Calculated properties

LAK on r2SCAN geometries gives an O atom (bonded to 1 In, 1 Ga and 2 Zn; to 1 In, 1 Ga and 1 Zn without the defect; 3.79 Å from the defect) at interstitial H (charge +1; as a hydroxyl; nearest metals Zn at 2.3 Å, Zn at 2.6 Å, Zn at 2.6 Å, Zn at 2.7 Å and Ga at 2.8 Å) in InGaZnO4 with an amorphous structure (remark: such values missed their lab check; a learned potential made the glass) a ¹⁷O quadrupole coupling C_Q (eQV_zz/h) of 2.02 MHz.